## SrRh4Si3 (P4/mmm)
HSE12s results
near-Fermi-level density of states (DOS, window half-width ≈ 0.4 eV): 0.302 states/eV per atom

## Mn2SnS6 (C2/m)
r²SCAN+rVV10 results
maximum local spin moment: 3.161 μ_B